| crystal | system | functional | shortest distance from the molecule's C to the surface's Ti [Å] | height of the precursor's Mo above the undisturbed layer's top heavy atom [Å] | net Bader charge of the adsorbed molecule [e] |
|---|---|---|---|---|---|
| clean (100)-oriented TiN surface | Mo(C6H6)2 adsorbed on a full inhibitor layer of acetic acid (bound by AcOH → C2H3O2* + ½ H2; 5.6 per nm²), less one molecule per cell,, 1.78 nm² cell | r2SCAN+rVV10 | 3.25 | 1.0 | 0.11 |